First-principles data

PBEsol on rescaled r2SCAN geometries predicts that a free-standing 2.48 nm thick (010) film of ZrSi2 [Cmcm] (16 atomic layers, both faces Si-terminated and cut 2.14 Å above the next Zr layer) (remark: this method missed its lab check on elements' work functions) has a work function of 5.30 eV.